Relaxed structures from a DFT study of Cr on In's site in In3AlAs4 (P-43m)

They can include metastable forms and reference structures, such as a clean host or a free molecule. Learned potentials proposed many of the starting structures, and made any amorphous part.

A periodic cell (Al6As24CrIn17, charge -1, net moment 4 μB), relaxed in HSE06:
48
Lattice="-5.9727 -5.9727 5.9727 -5.9727 5.9727 5.9727 -5.9727 0 -11.9455" pbc="T T T"
In -8.863 0.028 -8.932
As -7.249 1.438 -7.416
In -8.867 2.945 -6.001
In -9.047 -3.027 -5.946
Al -6.014 -0.044 -5.919
As -10.486 1.451 -4.556
As -10.665 -4.531 -4.525
As -7.475 -1.462 -4.504
As -13.206 -1.436 -4.545
As -4.56 1.425 -4.525
Cr -11.951 -2.982 -2.985
In -6.016 -2.985 -2.953
In -14.84 -0.039 -3.039
In -2.984 0.007 -2.986
In -11.943 2.98 -2.985
In -5.985 2.992 -2.967
In -9.047 -0.041 -2.935
As -16.411 -1.459 -1.467
As -10.684 -1.437 -1.43
As -4.544 -1.429 -1.428
As -7.419 1.41 -1.428
As -13.4 1.45 -1.415
As -10.527 4.534 -1.404
In -9.049 -2.946 -0.033
Al -11.96 0.041 0.042
Al -5.959 0.012 0.012
In -8.957 2.977 0.006
As -7.415 -1.439 1.41
As -4.476 1.429 1.42
As -7.397 4.542 1.429
As -13.394 -1.408 1.464
As -10.521 1.46 1.473
In -5.953 -2.979 2.967
In -15.022 0.029 2.958
In -8.957 -0.007 2.986
In -5.922 2.989 2.953
As -7.378 -4.548 4.524
As -4.521 -1.406 4.511
As -7.391 1.46 4.498
As -10.5 -1.436 4.562
As -13.436 1.43 4.554
Al -5.955 0.043 5.933
In -8.866 -2.947 6.001
Al -11.957 0.012 5.964
In -8.956 2.977 5.964
As -10.495 1.412 7.4
As -7.386 4.531 7.377
Al -11.9 -0.042 11.897

A periodic cell (Al6As24CrIn17, charge +3), relaxed in HSE06 with forces of up to 0.12 eV/Å left:
48
Lattice="-5.9727 -5.9727 5.9727 -5.9727 5.9727 5.9727 -5.9727 0 -11.9455" pbc="T T T"
As -7.197 1.621 -7.576
As -10.556 4.57 -7.357
In -8.95 -2.933 -5.982
Al -11.882 -0.011 -5.971
Al -5.887 0.025 -5.984
In -8.959 3.045 -5.969
As -7.365 -1.405 -4.588
As -10.482 1.419 -4.551
As -4.549 1.478 -4.531
As -13.371 4.53 -4.536
As -10.728 -4.342 -4.363
As -13.173 -1.592 -4.373
Cr -11.946 -2.973 -2.979
In -8.942 -0.035 -3.031
In -2.981 0.006 -2.986
In -11.937 2.978 -2.993
In -14.946 -0.03 -2.937
In -5.991 2.975 -2.934
As -10.716 -1.583 -1.587
As -4.535 -1.429 -1.446
As -13.397 1.43 -1.425
As -7.439 1.388 -1.422
As -10.514 4.532 -1.442
In -8.941 -3.03 -0.021
Al -12.007 -0.01 0
Al -5.972 -0.016 -0.011
Al -0.08 0.029 0.012
In -8.945 2.98 0.013
As -7.419 -1.433 1.4
As -10.499 1.381 1.388
As -7.405 4.539 1.447
As -13.39 -1.416 1.464
As -4.581 1.444 1.459
In -5.946 -2.993 2.93
In -2.973 0.019 2.924
In -11.896 2.983 2.937
In -14.936 0.024 3.049
In -8.959 -0.027 2.988
In -6.015 2.979 3.033
As -7.388 -4.49 4.53
As -4.524 -1.419 4.516
As -13.331 1.451 4.516
As -10.499 -1.433 4.573
As -7.412 1.379 4.585
In -8.979 -3.034 5.989
Al -11.948 -0.015 5.984
In -8.972 2.979 5.955
As -10.475 1.387 7.394

A periodic cell (Al6As24CrIn17, charge -3), relaxed in HSE06:
48
Lattice="-5.9727 -5.9727 5.9727 -5.9727 5.9727 5.9727 -5.9727 0 -11.9455" pbc="T T T"
In -8.919 0.021 -8.915
As -7.32 1.48 -7.45
As -10.506 -1.426 -7.39
Al -6.004 0.013 -5.968
In -8.907 2.979 -6.033
Al -11.917 -5.933 -5.949
In -9.016 -3.045 -5.927
Al -11.933 -0.053 -5.901
As -10.468 1.43 -4.555
As -4.535 1.442 -4.554
As -7.442 -1.422 -4.542
As -13.371 4.544 -4.542
As -10.655 -4.434 -4.434
As -13.119 -1.611 -4.384
In -14.824 -0.095 -3.079
In -5.994 -2.975 -3.011
In -2.982 0.017 -2.987
In -11.93 2.953 -2.988
Cr -11.987 -3.125 -2.937
In -9.049 -0.086 -2.908
As -10.732 -1.612 -1.584
As -7.397 1.438 -1.464
As -16.464 -1.393 -1.432
As -4.554 -1.42 -1.427
As -13.39 1.421 -1.438
As -10.516 4.553 -1.425
In -9.029 -2.931 -0.1
Al -11.933 -0.054 -0.08
Al -5.976 0.051 0.009
In -8.95 2.983 -0.014
As -13.382 -1.408 1.417
As -7.438 -1.409 1.389
As -10.534 1.426 1.407
As -7.386 4.55 1.421
As -4.519 1.447 1.455
In -14.989 0.042 2.923
In -5.978 -2.957 2.973
In -11.925 -2.948 2.988
In -8.944 0.058 2.977
In -5.953 3.004 3.014
As -13.39 1.431 4.521
As -7.416 -4.517 4.555
As -10.471 -1.395 4.567
As -7.374 1.429 4.57
Al -11.929 0.041 5.963
In -8.964 2.992 5.974
In -8.882 -2.894 6.07
As -10.502 1.428 7.427

A periodic cell (Al6As24CrIn17, charge -2, net moment 5 μB), relaxed in HSE06:
48
Lattice="-5.9727 -5.9727 5.9727 -5.9727 5.9727 5.9727 -5.9727 0 -11.9455" pbc="T T T"
In -8.896 0.019 -8.897
As -7.289 1.461 -7.454
As -10.505 -1.427 -7.393
Al -6.035 -0.014 -5.963
In -8.893 2.916 -6.018
In -9.021 -3.056 -5.931
As -10.624 -4.51 -4.492
As -13.273 -1.464 -4.518
As -7.453 -1.453 -4.518
As -10.503 1.433 -4.548
As -4.549 1.42 -4.549
As -13.365 4.546 -4.55
Cr -11.942 -2.965 -2.986
In -6.01 -2.98 -2.961
In -14.863 -0.039 -3.042
In -2.985 0.01 -2.987
In -11.943 2.975 -2.986
In -9.023 -0.039 -2.932
As -16.433 -1.45 -1.454
As -10.612 -1.461 -1.454
As -4.544 -1.426 -1.422
As -13.382 1.433 -1.425
As -7.398 1.43 -1.437
As -10.522 4.548 -1.422
In -9.019 -2.934 -0.034
Al -17.854 -0.014 -0.007
Al -11.919 0.002 -0.002
Al -5.963 0.02 0.019
In -8.963 2.984 -0.009
As -13.382 -1.429 1.421
As -7.403 -1.432 1.431
As -4.486 1.427 1.429
As -7.399 4.545 1.424
As -10.522 1.459 1.459
In -14.99 0.019 2.923
In -11.948 -2.978 2.973
In -5.965 -2.978 3
In -8.957 0.009 2.987
In -5.929 2.994 2.961
As -7.393 -4.555 4.548
As -10.513 -1.431 4.544
As -13.427 1.426 4.543
As -7.39 1.46 4.514
In -8.894 -2.934 6.004
Al -11.954 0.021 5.957
Al -5.995 0.003 5.977
In -8.952 2.984 5.979
As -10.516 1.43 7.41

A periodic cell (Al6As24CrIn17, charge +2, net moment 1 μB), relaxed in HSE06:
48
Lattice="-5.9727 -5.9727 5.9727 -5.9727 5.9727 5.9727 -5.9727 0 -11.9455" pbc="T T T"
As -7.3 1.523 -7.487
As -10.489 -1.405 -7.414
In -8.965 -2.987 -5.96
Al -11.906 -0.013 -5.951
Al -5.927 0.015 -5.999
In -8.941 2.983 -5.994
As -7.386 -1.409 -4.574
As -10.613 -4.437 -4.456
As -13.269 -1.515 -4.459
As -10.49 1.439 -4.547
As -4.537 1.449 -4.545
Cr -11.947 -2.981 -2.983
In -14.903 -0.032 -2.968
In -8.968 -0.031 -3.011
In -2.98 -0.005 -2.991
In -11.937 2.985 -2.99
In -5.982 2.975 -2.977
As -10.612 -1.511 -1.521
As -16.494 -1.401 -1.4
As -4.533 -1.437 -1.437
As -13.387 1.444 -1.431
As -7.415 1.397 -1.44
As -10.503 4.529 -1.43
In -8.97 -2.997 -0.036
Al -11.972 -0.01 -0.028
Al -5.967 -0.007 -0.005
Al -0.034 0.026 0.025
In -8.948 2.965 -0.006
As -13.393 -1.4 1.436
As -7.407 -1.444 1.407
As -10.504 1.392 1.405
As -4.544 1.437 1.437
As -7.398 4.532 1.435
In -5.949 -2.998 2.966
In -14.956 0.022 3.006
In -8.953 -0.025 2.983
In -2.958 0.013 2.955
In -11.923 2.974 2.961
In -5.978 2.976 3.011
As -7.397 -4.523 4.534
As -13.36 1.435 4.53
As -10.503 -1.44 4.558
As -7.398 1.39 4.558
In -8.938 -2.997 5.994
Al -11.943 -0.008 5.976
In -8.955 2.966 5.969
As -10.485 1.396 7.405
As -7.399 4.53 7.396

A periodic cell (Al6As24CrIn17, charge +3), relaxed in HSE06:
48
Lattice="-5.9727 -5.9727 5.9727 -5.9727 5.9727 5.9727 -5.9727 0 -11.9455" pbc="T T T"
As -7.293 1.532 -7.479
As -10.488 -1.393 -7.394
Al -5.918 0.014 -6.004
In -8.955 2.978 -5.997
In -8.963 -3.002 -5.948
Al -11.912 -0.014 -5.934
As -7.383 -1.394 -4.576
As -10.62 -4.43 -4.452
As -10.49 1.44 -4.543
As -4.537 1.458 -4.548
As -13.377 4.537 -4.537
As -13.273 -1.513 -4.449
Cr -11.951 -2.974 -2.98
In -14.913 -0.035 -2.962
In -8.968 -0.033 -3.008
In -2.986 0 -2.987
In -11.939 2.977 -2.99
In -5.983 2.976 -2.98
As -10.611 -1.509 -1.526
As -16.511 -1.384 -1.392
As -4.54 -1.428 -1.43
As -13.392 1.447 -1.43
As -7.415 1.402 -1.442
As -10.501 4.531 -1.435
In -8.974 -2.989 -0.041
Al -11.972 -0.015 -0.042
Al -5.972 0.003 -0.003
Al -0.047 0.035 0.038
In -8.951 2.959 -0.007
As -13.393 -1.388 1.429
As -7.405 -1.438 1.406
As -10.513 1.388 1.399
As -4.554 1.448 1.438
As -7.405 4.54 1.436
In -5.953 -2.994 2.977
In -14.952 0.026 3.006
In -8.958 -0.023 2.985
In -2.978 0.018 2.957
In -11.923 2.968 2.962
In -5.988 2.973 3.017
As -7.404 -4.509 4.546
As -13.359 1.439 4.536
As -10.509 -1.431 4.562
As -7.399 1.387 4.566
In -8.948 -2.988 6
Al -11.947 -0.005 5.981
In -8.961 2.963 5.978
As -10.494 1.4 7.414

A periodic cell (Al6As24CrIn17, charge -3, net moment 4 μB), relaxed in HSE06:
48
Lattice="-5.9727 -5.9727 5.9727 -5.9727 5.9727 5.9727 -5.9727 0 -11.9455" pbc="T T T"
In -8.888 0.038 -8.895
As -10.49 -1.424 -7.391
As -7.275 1.459 -7.437
In -8.9 2.891 -6.018
In -9.021 -3.08 -5.933
Al -6.022 -0.021 -5.948
As -10.648 -4.505 -4.499
As -7.451 -1.467 -4.521
As -13.279 -1.447 -4.531
As -10.502 1.421 -4.541
As -4.542 1.415 -4.541
As -13.36 4.547 -4.543
In -6.015 -2.984 -2.955
Cr -11.954 -2.949 -2.983
In -2.987 -0.021 -2.989
In -11.937 2.961 -2.985
In -9.004 -0.042 -2.922
As -16.433 -1.459 -1.451
As -10.609 -1.453 -1.445
As -4.561 -1.421 -1.415
As -13.379 1.425 -1.427
As -7.395 1.455 -1.435
As -10.525 4.556 -1.425
In -9.022 -2.929 -0.035
Al -17.867 -0.018 -0.017
Al -11.919 0.007 0.009
Al -5.972 0.019 0.016
In -8.974 3.003 -0.001
As -13.401 -1.423 1.414
As -7.397 -1.44 1.429
As -4.482 1.421 1.423
As -7.384 4.545 1.423
As -10.518 1.45 1.468
In -14.998 0.041 2.916
In -11.948 -2.954 2.953
In -5.957 -2.966 3.011
In -8.958 -0.026 2.99
In -5.921 2.989 2.961
As -7.396 -4.562 4.537
As -13.432 1.419 4.549
As -7.391 1.452 4.505
As -10.523 -1.439 4.554
In -8.888 -2.935 6.004
Al -11.951 0.014 5.959
Al -5.991 0.013 5.965
In -8.936 3.004 5.965
As -10.515 1.451 7.4
In -8.905 -0.03 8.896

A periodic cell (Al6As24CrIn17, charge +1, net moment 2 μB), relaxed in DD-RSH-CAM:
48
Lattice="-5.9727 -5.9727 5.9727 -5.9727 5.9727 5.9727 -5.9727 0 -11.9455" pbc="T T T"
In -8.922 0.016 -8.992
As -10.492 -1.413 -7.421
As -7.328 1.476 -7.442
Al -11.952 -5.943 -5.954
In -8.987 -2.99 -5.961
Al -11.898 0.01 -5.984
Al -5.934 0.005 -5.971
In -8.934 3.002 -5.974
As -7.402 -1.428 -4.567
As -10.627 -4.44 -4.451
As -13.289 -1.472 -4.515
As -10.5 1.439 -4.546
As -4.545 1.441 -4.529
Cr -11.983 -2.964 -2.969
In -14.91 -0.024 -2.972
In -8.967 -0.024 -3.008
In -2.979 -0.004 -2.986
In -11.944 2.996 -2.984
In -5.986 2.988 -2.969
As -10.601 -1.487 -1.477
As -16.486 -1.415 -1.404
As -4.54 -1.432 -1.434
As -13.387 1.441 -1.423
As -7.418 1.402 -1.432
As -10.507 4.54 -1.423
In -8.962 -3.014 -0.016
Al -11.985 0 -0.001
Al -5.971 -0.006 -0.006
In -8.951 2.974 0.005
As -7.411 -1.433 1.409
As -10.514 1.404 1.413
As -4.552 1.428 1.433
As -7.397 4.537 1.433
As -13.39 -1.406 1.454
In -5.954 -2.987 2.962
In -14.972 0.037 2.993
In -8.959 -0.017 2.986
In -11.936 2.985 2.969
In -5.969 2.992 3.005
As -7.384 -4.535 4.532
As -13.362 1.425 4.532
As -7.398 1.41 4.549
As -10.506 -1.435 4.566
In -8.944 -3.015 5.981
Al -11.945 -0.003 5.981
In -8.961 2.975 5.964
As -10.491 1.402 7.404
As -7.391 4.538 7.383

A periodic cell (Al6As24CrIn17, net moment 3 μB), relaxed in DD-RSH-CAM with forces of up to 0.11 eV/Å left:
48
Lattice="-5.9727 -5.9727 5.9727 -5.9727 5.9727 5.9727 -5.9727 0 -11.9455" pbc="T T T"
In -8.874 0.071 -8.969
As -7.29 1.56 -7.451
As -10.469 -1.389 -7.446
In -8.978 -2.991 -6.001
Al -11.912 -0.029 -5.967
Al -5.985 0.038 -5.969
In -8.935 2.983 -5.96
As -10.635 -4.494 -4.591
As -7.436 -1.413 -4.557
As -13.23 -1.554 -4.493
As -10.503 1.421 -4.539
As -4.56 1.44 -4.517
Cr -11.828 -3.001 -2.981
In -5.996 -2.967 -2.985
In -14.854 -0.075 -3.009
In -9.036 -0.071 -2.953
In -2.989 -0.008 -2.995
In -11.942 2.993 -2.989
In -6.007 2.988 -2.958
As -16.461 -1.453 -1.448
As -10.673 -1.466 -1.381
As -4.541 -1.434 -1.425
As -13.377 1.427 -1.433
As -7.441 1.39 -1.431
As -10.535 4.562 -1.416
In -8.994 -2.974 0.008
Al -5.972 -0.002 -0.003
In -8.965 2.987 -0.007
Al -11.981 0.034 0.062
As -7.401 -1.428 1.424
As -4.527 1.427 1.412
As -7.397 4.53 1.429
As -13.417 -1.396 1.48
As -10.515 1.448 1.456
In -5.932 -2.983 2.961
In -8.959 -0.007 2.995
In -15.018 0.068 2.977
In -5.96 2.963 2.984
As -7.389 -4.538 4.504
As -13.401 1.442 4.548
As -10.513 -1.434 4.563
As -7.389 1.404 4.561
Al -5.972 5.952 5.91
In -8.917 -2.989 5.974
Al -11.953 0.005 5.974
In -8.955 2.974 5.976
As -10.476 1.386 7.41
As -7.387 4.549 7.382

A periodic cell (Al6As24CrIn17, charge -1, net moment 4 μB), relaxed in DD-RSH-CAM:
48
Lattice="-5.9727 -5.9727 5.9727 -5.9727 5.9727 5.9727 -5.9727 0 -11.9455" pbc="T T T"
In -8.867 0.023 -8.933
As -7.26 1.424 -7.404
In -9.044 -3.028 -5.95
In -8.871 2.944 -5.997
Al -6.016 -0.049 -5.914
As -13.218 -1.423 -4.56
As -10.491 1.448 -4.557
As -10.655 -4.544 -4.537
As -7.475 -1.463 -4.503
As -4.562 1.421 -4.529
Cr -11.95 -2.98 -2.985
In -14.845 -0.034 -3.042
In -2.984 0.007 -2.986
In -11.943 2.982 -2.985
In -5.984 2.991 -2.969
In -6.016 -2.985 -2.949
In -9.042 -0.036 -2.932
As -16.411 -1.459 -1.468
As -10.672 -1.424 -1.415
As -4.546 -1.426 -1.425
As -13.395 1.447 -1.414
As -7.413 1.409 -1.425
As -10.529 4.536 -1.399
In -9.043 -2.945 -0.028
Al -11.958 0.046 0.047
Al -5.958 0.012 0.012
In -8.956 2.977 0.006
As -7.409 -1.436 1.409
As -4.477 1.426 1.416
As -7.395 4.545 1.426
As -13.39 -1.405 1.461
As -10.521 1.461 1.475
In -5.922 2.989 2.95
In -5.954 -2.98 2.968
In -15.018 0.025 2.959
In -8.957 -0.009 2.986
As -7.377 -4.552 4.528
As -4.525 -1.403 4.514
As -7.391 1.462 4.496
As -10.506 -1.433 4.563
As -13.435 1.426 4.558
Al -5.957 0.049 5.927
In -8.871 -2.946 5.996
Al -11.958 0.012 5.964
In -8.957 2.977 5.964
As -10.501 1.411 7.397
As -7.383 4.534 7.373
Al -11.898 -0.047 11.892

A periodic cell (Al6As24CrIn17, charge +3), relaxed in DD-RSH-CAM:
48
Lattice="-5.9727 -5.9727 5.9727 -5.9727 5.9727 5.9727 -5.9727 0 -11.9455" pbc="T T T"
As -7.249 1.582 -7.506
As -10.471 -1.37 -7.42
In -8.983 -2.995 -5.974
Al -5.931 0.022 -5.995
In -8.938 2.978 -5.975
Al -11.977 -5.93 -5.932
Al -11.907 -0.029 -5.943
As -7.384 -1.402 -4.58
As -10.5 1.434 -4.548
As -4.553 1.461 -4.533
As -13.362 4.54 -4.545
As -10.668 -4.373 -4.42
As -13.198 -1.566 -4.43
Cr -11.959 -2.991 -2.972
In -14.892 -0.065 -2.979
In -8.987 -0.063 -3.009
In -2.985 0.004 -2.982
In -11.941 2.985 -2.983
In -6.012 2.98 -2.968
As -10.693 -1.56 -1.55
As -16.505 -1.379 -1.387
As -4.536 -1.432 -1.43
As -13.392 1.44 -1.429
As -7.432 1.378 -1.437
As -10.513 4.536 -1.42
In -8.987 -2.981 -0.039
Al -11.986 -0.03 -0.04
Al -5.963 0 -0.006
In -8.948 2.96 0
As -7.401 -1.433 1.398
As -10.518 1.379 1.384
As -4.55 1.455 1.431
As -7.405 4.538 1.441
As -13.418 -1.366 1.45
In -2.936 0.048 2.937
In -5.926 -2.988 2.958
In -8.955 -0.029 2.986
In -14.991 0.061 3.027
In -11.918 2.962 2.958
In -5.986 2.963 3.033
As -7.382 -4.509 4.53
As -13.359 1.445 4.547
As -10.516 -1.429 4.563
As -7.401 1.382 4.577
In -8.936 -2.987 5.994
Al -11.952 -0.008 5.983
In -8.949 2.973 5.975
As -10.474 1.384 7.402

A periodic cell (Al6As24CrIn17, charge +3), relaxed in DD-RSH-CAM with forces of up to 0.12 eV/Å left:
48
Lattice="-5.9727 -5.9727 5.9727 -5.9727 5.9727 5.9727 -5.9727 0 -11.9455" pbc="T T T"
As -10.484 -1.388 -7.396
As -7.3 1.484 -7.444
In -8.982 -3.011 -5.958
Al -11.901 0.01 -5.959
Al -5.919 0.003 -5.974
In -8.941 2.984 -5.982
As -7.385 -1.418 -4.572
As -10.637 -4.453 -4.469
As -13.253 -1.487 -4.486
As -10.499 1.438 -4.543
As -4.548 1.456 -4.538
Cr -11.966 -2.984 -2.968
In -14.924 -0.039 -2.969
In -8.972 -0.037 -3.014
In -2.988 0.015 -2.981
In -11.941 2.99 -2.988
In -5.994 2.99 -2.974
As -10.621 -1.491 -1.495
As -16.506 -1.405 -1.397
As -4.539 -1.43 -1.438
As -13.382 1.438 -1.428
As -7.419 1.393 -1.441
As -10.511 4.535 -1.421
In -8.974 -2.992 -0.031
Al -11.979 -0.006 -0.023
Al -5.964 -0.001 -0.02
Al -0.033 0.025 0.016
In -8.947 2.968 0
As -13.392 -1.386 1.436
As -7.386 -1.43 1.4
As -10.516 1.387 1.394
As -4.557 1.431 1.428
As -7.403 4.544 1.438
In -2.953 0.024 2.948
In -5.942 -2.981 2.977
In -14.974 0.038 3.009
In -8.955 -0.022 2.982
In -11.923 2.964 2.968
In -5.98 2.978 3.004
As -7.385 -4.514 4.54
As -13.355 1.429 4.542
As -10.524 -1.421 4.572
As -7.393 1.396 4.564
In -8.95 -2.987 5.994
Al -11.954 0.006 5.995
In -8.969 2.967 5.965
As -10.493 1.402 7.412
As -7.392 4.538 7.389

A periodic cell (Al6As24CrIn17, charge -3), relaxed in DD-RSH-CAM:
48
Lattice="-5.9727 -5.9727 5.9727 -5.9727 5.9727 5.9727 -5.9727 0 -11.9455" pbc="T T T"
In -8.917 -0.014 -8.914
As -7.302 1.443 -7.462
As -10.519 -1.429 -7.38
Al -6.007 0.004 -5.965
In -8.883 2.974 -6.049
In -9.019 -3.021 -5.916
Al -11.923 -0.025 -5.93
As -10.471 1.442 -4.566
As -4.535 1.417 -4.56
As -10.627 -4.503 -4.477
As -13.193 -1.521 -4.465
As -7.433 -1.428 -4.526
As -13.365 4.532 -4.55
Cr -11.955 -3.058 -2.978
In -5.984 -2.981 -2.983
In -14.855 -0.095 -3.04
In -2.969 0.016 -2.982
In -11.916 2.97 -2.973
In -9.047 -0.071 -2.921
As -10.7 -1.541 -1.509
As -7.393 1.42 -1.46
As -16.481 -1.425 -1.43
As -4.558 -1.403 -1.416
As -13.401 1.43 -1.427
As -10.508 4.559 -1.41
In -9.019 -2.953 -0.079
Al -17.896 0.006 0.005
Al -11.961 -0.029 -0.048
Al -5.979 0.05 0.019
In -8.951 2.956 -0.011
As -13.376 -1.422 1.422
As -7.441 -1.402 1.397
As -10.561 1.435 1.417
As -7.387 4.54 1.412
As -4.519 1.431 1.456
In -14.967 0.029 2.939
In -11.91 -2.971 2.99
In -5.972 -2.955 2.954
In -8.944 0.084 2.971
In -5.965 2.996 2.995
As -13.383 1.427 4.535
As -7.398 -4.514 4.562
As -10.487 -1.377 4.553
As -7.371 1.439 4.564
In -8.925 -2.904 6.041
Al -11.926 0.033 5.975
In -8.969 2.997 5.965
As -10.495 1.414 7.423

A periodic cell (Al6As24CrIn17, charge -2, net moment 5 μB), relaxed in DD-RSH-CAM:
48
Lattice="-5.9727 -5.9727 5.9727 -5.9727 5.9727 5.9727 -5.9727 0 -11.9455" pbc="T T T"
In -8.897 0.017 -8.896
As -10.508 -1.424 -7.39
As -7.289 1.453 -7.446
Al -6.038 -0.018 -5.96
In -8.893 2.914 -6.016
In -9.02 -3.059 -5.933
As -10.507 1.431 -4.55
As -4.551 1.415 -4.553
As -13.362 4.549 -4.554
As -10.624 -4.519 -4.5
As -13.275 -1.454 -4.528
As -7.454 -1.453 -4.518
Cr -11.942 -2.963 -2.986
In -6.012 -2.98 -2.957
In -14.864 -0.036 -3.045
In -2.985 0.01 -2.987
In -11.943 2.977 -2.986
In -9.022 -0.036 -2.93
As -16.432 -1.45 -1.454
As -10.611 -1.451 -1.444
As -4.546 -1.423 -1.418
As -13.378 1.43 -1.422
As -7.393 1.428 -1.434
As -10.525 4.552 -1.418
In -9.018 -2.933 -0.032
Al -17.851 -0.018 -0.011
Al -11.916 0.007 0.003
Al -5.962 0.02 0.019
In -8.963 2.983 -0.009
As -13.379 -1.426 1.418
As -7.398 -1.431 1.429
As -4.486 1.423 1.425
As -7.396 4.548 1.42
As -10.523 1.46 1.461
In -14.99 0.017 2.921
In -11.947 -2.978 2.971
In -5.966 -2.979 3.003
In -8.957 0.007 2.987
In -5.928 2.994 2.958
As -10.518 -1.429 4.546
As -13.427 1.422 4.547
As -7.388 1.461 4.512
As -7.391 -4.56 4.552
In -8.895 -2.933 6.001
Al -11.955 0.021 5.957
Al -5.998 0.007 5.973
In -8.952 2.983 5.98
As -10.521 1.428 7.407

A periodic cell (Al6As24CrIn17, charge +2, net moment 1 μB), relaxed in DD-RSH-CAM with forces of up to 0.11 eV/Å left:
48
Lattice="-5.9727 -5.9727 5.9727 -5.9727 5.9727 5.9727 -5.9727 0 -11.9455" pbc="T T T"
As -7.312 1.483 -7.456
As -10.488 -1.407 -7.408
In -8.975 -3.009 -5.957
Al -11.899 0.001 -5.966
Al -5.922 0 -5.987
In -8.935 2.975 -5.99
Al -11.965 -5.949 -5.949
As -7.39 -1.419 -4.576
As -10.624 -4.445 -4.457
As -13.282 -1.481 -4.498
As -10.496 1.439 -4.545
As -4.537 1.444 -4.546
Cr -11.97 -2.971 -2.974
In -14.905 -0.03 -2.97
In -8.963 -0.029 -3.012
In -2.978 -0.001 -2.989
In -11.938 2.992 -2.989
In -5.982 2.976 -2.981
As -10.6 -1.489 -1.497
As -16.491 -1.406 -1.401
As -4.537 -1.433 -1.436
As -13.38 1.443 -1.433
As -7.411 1.397 -1.437
As -10.5 4.534 -1.43
In -8.962 -2.998 -0.032
Al -11.975 -0.004 -0.023
Al -5.966 -0.006 -0.007
In -8.947 2.969 -0.004
As -13.389 -1.399 1.433
As -7.4 -1.439 1.408
As -10.506 1.392 1.403
As -4.546 1.429 1.433
As -7.394 4.535 1.433
In -5.949 -2.998 2.968
In -14.962 0.028 2.992
In -8.956 -0.025 2.983
In -2.954 0.009 2.953
In -11.925 2.972 2.964
In -5.972 2.978 3.007
As -7.388 -4.53 4.539
As -13.359 1.425 4.531
As -10.511 -1.437 4.56
As -7.398 1.395 4.554
In -8.94 -3 5.988
Al -11.945 -0.005 5.978
In -8.957 2.97 5.968
As -10.488 1.396 7.403
As -7.393 4.534 7.388

A periodic cell (Al6As24CrIn17, charge +3, net moment 2 μB), relaxed in DD-RSH-CAM with forces of up to 0.16 eV/Å left:
48
Lattice="-5.9727 -5.9727 5.9727 -5.9727 5.9727 5.9727 -5.9727 0 -11.9455" pbc="T T T"
Al -6.01 0.034 -11.906
As -7.306 1.497 -7.462
As -10.486 -1.393 -7.392
Al -5.917 0.005 -5.998
In -8.941 2.961 -5.995
In -8.977 -3.023 -5.947
Al -11.906 -0.004 -5.946
As -7.384 -1.402 -4.58
As -13.286 -1.484 -4.481
As -10.499 1.445 -4.54
As -4.538 1.452 -4.55
As -10.628 -4.44 -4.45
Cr -11.969 -2.966 -2.973
In -14.91 -0.032 -2.964
In -8.961 -0.03 -3.012
In -2.982 0.006 -2.984
In -11.942 2.99 -2.987
In -5.987 2.974 -2.988
As -10.603 -1.486 -1.506
As -16.506 -1.384 -1.388
As -4.541 -1.426 -1.432
As -7.409 1.4 -1.439
As -13.385 1.45 -1.432
As -10.498 4.537 -1.432
In -8.968 -2.99 -0.037
Al -11.976 -0.008 -0.038
Al -5.969 0 -0.004
In -8.944 2.963 -0.006
As -13.396 -1.382 1.427
As -7.399 -1.433 1.408
As -10.511 1.39 1.396
As -4.555 1.44 1.434
As -7.402 4.543 1.44
In -5.951 -2.997 2.978
In -14.962 0.035 2.998
In -8.96 -0.027 2.985
In -2.968 0.017 2.957
In -11.926 2.961 2.962
In -5.981 2.97 3.019
As -7.396 -4.516 4.547
As -13.357 1.431 4.541
As -10.519 -1.43 4.562
As -7.403 1.391 4.565
In -8.948 -2.99 5.996
Al -11.95 -0.006 5.984
In -8.962 2.966 5.976
As -10.496 1.397 7.411
As -7.403 4.541 7.398

A periodic cell (Al6As24CrIn17, charge -3, net moment 4 μB), relaxed in DD-RSH-CAM:
48
Lattice="-5.9727 -5.9727 5.9727 -5.9727 5.9727 5.9727 -5.9727 0 -11.9455" pbc="T T T"
In -8.889 0.033 -8.897
As -10.492 -1.422 -7.389
As -7.277 1.447 -7.429
In -8.899 2.89 -6.018
In -9.021 -3.082 -5.932
Al -6.026 -0.023 -5.942
As -10.645 -4.517 -4.507
As -7.453 -1.464 -4.518
As -13.278 -1.437 -4.544
As -10.508 1.423 -4.543
As -4.544 1.411 -4.542
As -13.356 4.551 -4.55
In -6.017 -2.982 -2.952
Cr -11.953 -2.948 -2.982
In -2.987 -0.026 -2.987
In -11.94 2.963 -2.985
In -9.007 -0.036 -2.921
As -16.432 -1.456 -1.455
As -10.608 -1.44 -1.432
As -4.562 -1.422 -1.409
As -13.376 1.426 -1.424
As -7.392 1.448 -1.433
As -10.529 4.558 -1.42
In -9.022 -2.926 -0.03
Al -17.861 -0.02 -0.024
Al -11.917 0.014 0.016
Al -5.97 0.015 0.018
In -8.973 3 -0.005
As -13.397 -1.422 1.412
As -7.392 -1.437 1.429
As -4.482 1.419 1.418
As -7.384 4.546 1.416
As -10.52 1.454 1.47
In -14.997 0.036 2.918
In -11.952 -2.958 2.954
In -5.956 -2.966 3.013
In -8.958 -0.027 2.99
In -5.92 2.992 2.956
As -7.394 -4.565 4.539
As -7.388 1.455 4.502
As -10.528 -1.437 4.553
As -13.432 1.417 4.553
In -8.888 -2.93 5.999
Al -11.953 0.012 5.958
Al -5.993 0.018 5.958
In -8.937 3 5.97
As -10.519 1.445 7.399
In -8.901 -0.027 8.892
